Computed values

With r2SCAN, we obtain for CdZnO2 [Cmc21] a hole effective mass along a of 0.53 m_e, a hole effective mass along the c axis of 1.6 m_e and a hole effective mass along [010] of 9.0 m_e. Calculations on RbBr₂F [P4/mmm] with r²SCAN+rVV10 yield an ab-plane hole mass of 1.4 m_e and a hole effective mass along the c axis of 2.5 m_e. With r²SCAN+rVV10, we obtain for Ba₂OTe [P4/nmm] an ab-plane hole mass of 5.6 m_e and a hole effective mass along the c axis of 0.37 m_e. With r²SCAN+rVV10, we obtain for C15H15N3O2S [P-1] a hole effective mass m_h* at 30° to the [11̄0] axis of 1.3 m_e and a hole effective mass m_h* at 13° to the [110] axis of 7.0 m_e.